Li₄BiCoO₆ (space group C2, monoclinic) by r²SCAN+U → principal component of the electric field gradient at the bismuth site 11.5 ×10²¹ V/m², ηQ(Bi) 0.43, unsigned quadrupole coupling constant (QCC) of Bi 118 MHz, highest Bi NQR frequency 19.3 MHz, principal component of the electric field gradient at the cobalt site -0.184 ×10²¹ V/m², ηQ(Co) 0.61
Sc₂ZrZn₆ (space group P6/mmm, hexagonal) by r2SCAN meta-GGA → principal component of the electric field gradient at the scandium site -2.58 ×10²¹ V/m², ηQ(Sc) 0.00, unsigned quadrupole coupling constant (QCC) of Sc 13.7 MHz, highest Sc NQR frequency 2.94 MHz, principal component of the electric field gradient at the zirconium site -8.93 ×10²¹ V/m², ηQ(Zr) 0.00
BaCuGa₂Si (space group Imm2, orthorhombic) by r2SCAN meta-GGA → principal component of the electric field gradient at the barium site 3.19 ×10²¹ V/m², ηQ(Ba) 0.05, unsigned quadrupole coupling constant (QCC) of Ba 18.2 MHz, highest Ba NQR frequency 9.10 MHz, principal component of the electric field gradient at the copper site -2.59 ×10²¹ V/m², ηQ(Cu) 0.77
Ca₂Cu₂Si₃ (space group Cmcm, orthorhombic) by r2SCAN meta-GGA → principal component of the electric field gradient at the copper site -1.92 ×10²¹ V/m², ηQ(Cu) 0.87, unsigned quadrupole coupling constant (QCC) of Cu 10.2 MHz, highest Cu NQR frequency 5.70 MHz
Ag4Zn2Ga5 (space group C2/m) by r2SCAN meta-GGA → principal component of the electric field gradient at the zinc site -2.97 ×10²¹ V/m², ηQ(Zn) 0.06, unsigned quadrupole coupling constant (QCC) of Zn 8.76 MHz, highest Zn NQR frequency 2.63 MHz
FePd8In2 (space group Immm) by r2SCAN meta-GGA → principal component of the electric field gradient at the iron site 3.12 ×10²¹ V/m², ηQ(Fe) 0.26, principal component of the electric field gradient at the indium site -5.83 ×10²¹ V/m², ηQ(In) 0.34, unsigned quadrupole coupling constant (QCC) of In 109 MHz, highest In NQR frequency 18.0 MHz
ScPt5Al2 (space group I4/mmm) by r2SCAN meta-GGA → principal component of the electric field gradient at the scandium site 0.16 ×10²¹ V/m², ηQ(Sc) 0.00, unsigned quadrupole coupling constant (QCC) of Sc 0.839 MHz, highest Sc NQR frequency 0.180 MHz, principal component of the electric field gradient at the aluminum site -0.64 ×10²¹ V/m², ηQ(Al) 0.00
Li₂Cd₂O₃ (space group C2/m, monoclinic) by r2SCAN meta-GGA → principal component of the electric field gradient at the lithium site -0.134 ×10²¹ V/m², ηQ(Li) 0.12, unsigned quadrupole coupling constant (QCC) of Li 0.130 MHz, highest Li NQR frequency 0.065 MHz, principal component of the electric field gradient at the cadmium site 15.9 ×10²¹ V/m², ηQ(Cd) 0.01